[transition-state theory on r2SCAN+rVV10] bare TiN(100) surface, bis(ethylcyclopentadienyl)ruthenium adsorbed on a full inhibitor layer of 1-octanethiol (bound by OctSH → C8H17S* + ½ H2; 5.6 per nm²), in-plane cell area 1.78 nm², pressure of the gas 10 Pa (remark: not checked against measurements; its electronic state is in doubt; with estimated vibrations): log10(equilibrium coverage) of the molecularly adsorbed species at 250 °C, as a fraction of sites and with reactions neglected = -10.6
[transition-state theory on r2SCAN+rVV10] 0.25 ML O(hcp)/Ru(0001) in the (2×2) phase, HfCl4 adsorbed on a full inhibitor layer of butanethiol (bound by BuSH → C4H9S* + ½ H2; 5.7 per nm²), less one molecule per cell,, in-plane cell area 1.76 nm², pressure of the gas 10 Pa (remark: not checked against measurements; the reference layer relaxed to a lower form; with estimated vibrations): log10(equilibrium coverage) of the molecularly adsorbed species at 250 °C, as a fraction of sites and with reactions neglected = -10.0